scalar-relativistic Hartree-Fock run on isolated neutral Mg–Tl diatomic system, lowest-lying state found, measured from the free-atom dissociation limit (remark: not checked against measurements) finished: potential energy of interaction with the atoms 0.6 Å apart = 817.9 eV, potential energy of interaction with the atoms 0.7 Å apart = 490.0 eV, potential energy of interaction with the atoms 0.8 Å apart = 309.8 eV
scalar-relativistic PBE0 run on an isolated pair of neutral Se and Au atoms, lowest electronic state found, relative to the separate atoms (remark: not checked against measurements) finished: potential energy of interaction with the atoms 0.35 Å apart = 9196.9 eV, potential energy of interaction with the atoms 0.4 Å apart = 6330.5 eV, potential energy of interaction with the atoms 0.45 Å apart = 4468.5 eV, potential energy of interaction with the atoms 0.5 Å apart = 3184.2 eV, potential energy of interaction with the atoms 0.6 Å apart = 1677.2 eV, potential energy of interaction with the atoms 0.7 Å apart = 954.5 eV
scalar-relativistic CCSD(T) run on isolated neutral Ti–Cd diatomic system, lowest-lying state found, measured from the free-atom dissociation limit (remark: not checked against measurements) finished: potential energy of interaction with the atoms 0.7 Å apart = 575.7 eV, potential energy of interaction with the atoms 0.8 Å apart = 343.0 eV, potential energy of interaction with the atoms 0.9 Å apart = 214.9 eV, potential energy of interaction with the atoms 1 Å apart = 139.6 eV, potential energy of interaction with the atoms 1.1 Å apart = 92.76 eV, potential energy of interaction with the atoms 1.2 Å apart = 62.52 eV
scalar-relativistic PBE0 run on isolated neutral S–Mo diatomic system, lowest-lying state found, measured from the free-atom dissociation limit (remark: not checked against measurements) finished: potential energy of interaction with the atoms 1.1 Å apart = 69.00 eV, potential energy of interaction with the atoms 1.2 Å apart = 43.64 eV, potential energy of interaction with the atoms 1.3 Å apart = 26.84 eV, potential energy of interaction with the atoms 1.4 Å apart = 15.45 eV, potential energy of interaction with the atoms 1.5 Å apart = 8.051 eV, potential energy of interaction with the atoms 1.6 Å apart = 3.291 eV